Q: What does transition-state theory on rev-vdW-DF2//r2SCAN+rVV10 give for MoCl5 adsorbed on a full inhibitor layer of (dimethylamino)trimethylsilane (bound by SiMe3(NMe2) → SiC5H14N* + ½ H2; 2.0 per nm²), less one molecule per cell, on clean (110) facet of Mo (1.54 nm² cell, gas at 10 Pa) (remark: not checked against measurements; with estimated vibrations)?
A: The log10 of the equilibrium fractional coverage of the molecular (non-dissociated) precursor state at 400 °C, ignoring its reactions is 0.0.